DFT results

Compound & Space group & System & Theory & Remark & Result \\
\hline
CaZr2Ir2 & I4/mmm & +3% biaxial strain in the (001) plane & PET-OMAD-S (machine-learned potential) & - & strain-induced change in total energy 17.45 meV atom⁻¹; mean biaxial stress (tension positive) 4.284 GPa \\
C3 Ge2 Si5 & No. 119 & -0.8% (001) biaxial strain & HISS & doubtful & strain-induced change in total energy 1.619 meV atom⁻¹ \\
CsAgPo & P4/nmm & +3% biaxial strain in the (001) plane, other dimensions held & DFT (r2SCAN) & - & strain-induced change in total energy 7.974 meV atom⁻¹; mean biaxial stress (tension positive) 1.063 GPa \\
Zn4SSe3 & Cm & -1.5% biaxial strain in the (001) plane & Stillinger-Weber (force field) & - & strain-induced change in total energy 3.617 meV atom⁻¹; mean biaxial stress (tension positive) -1.797 GPa \\
sodium silver bromide NaAg$_4$Br$_5$ & No. 139 & +1.6% (001) biaxial strain & vdW-DF-C09 & - & strain-induced change in total energy 3.151 meV atom⁻¹; mean biaxial stress (tension positive) 1.305 GPa \\
rhombohedral barium metatitanate & - & ε = +2.25% along [11$\bar{2}$0], all other strain components zero & SevenNet-l3i5 (machine-learned potential) & - & strain-induced change in total energy 4.293 meV atom⁻¹; uniaxial tensile stress (negative in compression) 4.368 GPa \\
B3 beryllium selenide & - & +1.6% (110) biaxial strain & DFT (PBEsol) & - & strain-induced change in total energy 4.282 meV atom⁻¹; mean biaxial stress (tension positive) 2.762 GPa \\
Sr-Pt-Pd compound Sr$_2$PtPd$_3$ & No. 166 & +0.8% (10$\bar{1}$0) biaxial strain & PET-MAD-S 1.6 (machine-learned potential) & - & strain-induced change in total energy 1.070 meV atom⁻¹; mean biaxial stress (tension positive) 1.113 GPa \\
Hf2N2Se & P63/mmc & -0.75% biaxial strain in the (0001) plane & PET-OMat-S (machine-learned potential) & - & strain-induced change in total energy 1.797 meV atom⁻¹; mean biaxial stress (tension positive) -2.563 GPa \\
moganite (SiO2) & C2/c & +1.5% biaxial strain in the (010) plane & DFT (PBEsol) & - & strain-induced change in total energy 1.304 meV atom⁻¹; mean biaxial stress (tension positive) 1.027 GPa \\
InGaPAs & R3m & -3% biaxial strain in the (0001) plane & CHGNet 0.3.0 (machine-learned potential) & - & strain-induced change in total energy 6.663 meV atom⁻¹; mean biaxial stress (tension positive) -1.560 GPa \\
α-PbO2-type GeO2 & Pbcn & +1.5% biaxial strain in the (001) plane, other dimensions held & DFT (r2SCAN) & - & strain-induced change in total energy 7.267 meV atom⁻¹; mean biaxial stress (tension positive) 8.171 GPa \\
La6Cu3Ni & Amm2 & +0.5% uniaxial strain along [010] & DFT (r2SCAN) & - & strain-induced change in total energy 0.087 meV atom⁻¹; uniaxial tensile stress (negative in compression) 0.229 GPa \\
O1 Te3 Zn4 & No. 215 & -1.5% (001) biaxial strain & PET-OMAD-S (machine-learned potential) & - & strain-induced change in total energy 2.664 meV atom⁻¹; mean biaxial stress (tension positive) -1.240 GPa \\
wurtzite beryllium telluride & No. 186 & -0.75% (11$\bar{2}$0) biaxial strain & WC & - & strain-induced change in total energy 1.252 meV atom⁻¹; mean biaxial stress (tension positive) -1.051 GPa \\
Ag2 Cd1 Ge1 Se2 Te2 & No. 5 & -1% strain applied along the [010] axis & DFT (r2SCAN) & - & strain-induced change in total energy 0.218 meV atom⁻¹; uniaxial tensile stress (negative in compression) -0.236 GPa \\
1T-hafnium(IV) selenide & No. 164 & -0.75% (0001) biaxial strain & rev-vdW-DF2 & - & strain-induced change in total energy 1.606 meV atom⁻¹; mean biaxial stress (tension positive) -1.081 GPa \\
Pt-Ni compound PtNi$_5$ & No. 187 & -1.5% (0001) biaxial strain & PET-OMat-S (machine-learned potential) & - & strain-induced change in total energy 6.946 meV atom⁻¹; mean biaxial stress (tension positive) -6.495 GPa \\
TlCoCl$_3$ (thallium cobalt trichloride) & No. 194 & -2.4% (10$\bar{1}$0) biaxial strain, out-of-plane dimension fixed & DFT (r2SCAN) & doubtful: the cells may be in different spin or electronic states, so their differences needn't come from the stated change & strain-induced change in total energy 4.278 meV atom⁻¹; mean biaxial stress (tension positive) -1.451 GPa \\
Cd2HgZnSe3S & Pmm2 & +1.2% biaxial strain in the (001) plane & Stillinger-Weber (force field) & - & strain-induced change in total energy 2.069 meV atom⁻¹; mean biaxial stress (tension positive) 1.056 GPa \\
ordered NiSn$_{1.25}$Ge$_{0.75}$ & No. 215 & +0.8% strain applied along the [001] axis & DFT-LDA & - & strain-induced change in total energy 0.445 meV atom⁻¹; uniaxial tensile stress (negative in compression) 1.061 GPa \\
cotunnite hafnium(IV) oxide & - & +1.2% (001) biaxial strain & DFT (r2SCAN) & - & strain-induced change in total energy 3.857 meV atom⁻¹; mean biaxial stress (tension positive) 5.081 GPa \\
Nb-In-Sn compound Nb$_6$InSn & No. 200 & -1% strain applied along the [001] axis & PET-MAD-S 1.6 (machine-learned potential) & - & strain-induced change in total energy 0.951 meV atom⁻¹; uniaxial tensile stress (negative in compression) -1.618 GPa \\
GeSi2 & Imma & -1% biaxial strain in the (001) plane & GFN1-xTB (tight binding) & - & strain-induced change in total energy 1.830 meV atom⁻¹; mean biaxial stress (tension positive) -1.302 GPa \\